Calculated properties

We ran PBEsol on monoclinic P2Sc2Se3Te3 (Pm, #6) (P = 4 GPa) and found that its volume is 22.2 Å³/atom.

When Pb2Ca2Sb2Se (I4/mmm) is calculated with GLLB-SC, the electron effective mass is 0.40 m_e.

We ran rev-vdW-DF2 on trigonal S2Se4TaTe2V3 (P3m1, #156) (fixed W3TaS2Se4Te2 cell) and found that its density of states within about 0.4 eV of the Fermi level is 0.586 states/eV per atom, its spin polarisation near the Fermi level is -17.94 % and its largest spin moment on one atom is 0.921 μB.

When trigonal Co4Ni3Pt (P3m1, #156) is calculated with HSE06, the density of states within about 0.2 eV of the Fermi level is 0.340 states/eV per atom, the spin polarisation near the Fermi level is -30.29 % and the largest spin moment on one atom is 2.219 μB.

When trigonal PtS6Ti2 (P-3m1, #164) (fixed Hf2PtS6 cell) is calculated with r2SCAN+D3(BJ) (remark: doubtful: a control may not isolate what it is meant to, or may not be quite as described), the elastic constant C44 is 10.72 GPa.

When hexagonal K2Pd (P6/mmm, #191) is calculated with r²SCAN, the bulk modulus is 17 GPa.

We ran PET-MAD-S 1.6 (machine-learned potential) on SrGeF6 (R-3m) and found that its elastic constant C44 is 27.59 GPa, its Poisson's ratio (Hill average) is 0.327, its longitudinal speed of sound in a polycrystal is 4.690 km/s, its transverse speed of sound in a polycrystal is 2.378 km/s and its elastic Debye temperature is 342.8 K.

We ran r²SCAN on Ba2CuO3 (Immm) (+3.6% biaxial strain in the (001) plane, other dimensions held) and found that its density of states within about 0.2 eV of the Fermi level is 0.121 states/eV per atom, its energy relative to the unstrained cell is 23.46 meV/atom and its mean in-plane stress, positive in tension is 5.920 GPa.